First-principles data

| formula | symmetry | system | theory | result |
|---|---|---|---|---|
| V₇Si | I4/mmm | (100) surface plane, t_film = 10.5 Å | HSE06 | density of states within about 0.2 eV of the Fermi energy 0.781 states/eV per atom |
| VW₂Cr₃ | P4/mmm | - | vdW-DF-cx | density of states within about 0.2 eV of the Fermi energy 0.591 states/eV per atom |
| K2NiF4-type K₂CoF₄ | I4/mmm | (001) surface plane, t_film = 13.0 Å | r2SCAN | density of states within about 0.2 eV of the Fermi energy 0.573 states/eV per atom; spin polarization around the Fermi energy -100 %; largest local magnetic moment (spin contribution) 2.745 Bohr magnetons |
| SrLaIr2Ge4 | Amm2 | (010) surface, 11.0 Å film | HSE06 | density of states within about 0.2 eV of the Fermi energy 0.456 states/eV per atom |
| Mg2Au2Ag3 | C2/m | - | PBEsol | density of states within about 0.2 eV of the Fermi energy 0.261 states/eV per atom |
| PtAg₂Cu₃ | Pmmm | - | rMS-RPBEl | density of states within about 0.2 eV of the Fermi energy 0.314 states/eV per atom |
| Nb₃W₂Mo₂ | R-3m | (10-11) surface plane, t_film = 11.5 Å | PBEsol | density of states within about 0.2 eV of the Fermi energy 0.854 states/eV per atom |
| MgFe6Ge4 | R-3m | (0001) surface, 19.5 Å film | PBEsol | density of states within about 0.2 eV of the Fermi energy 0.883 states/eV per atom; spin polarization around the Fermi energy -42.99 %; largest local magnetic moment (spin contribution) 1.925 Bohr magnetons |
| La4Ag3Sn | I4/mmm | (100) surface, 8.1 Å film | LDA | density of states within about 0.2 eV of the Fermi energy 1.079 states/eV per atom |
| Sr2PdGa10 | I4/mmm | (101) surface, 8.6 Å film | SG4 | density of states within about 0.2 eV of the Fermi energy 0.431 states/eV per atom |
| HfZrCuSi4 | Cmcm | (001) surface, 9.1 Å film | r2SCAN+SOC | density of states within about 0.2 eV of the Fermi energy 0.423 states/eV per atom |
| TaCuZn2 | P4mm | (110) surface, 4.0 Å film | r2SCAN+D3(BJ) | density of states within about 0.2 eV of the Fermi energy 0.562 states/eV per atom |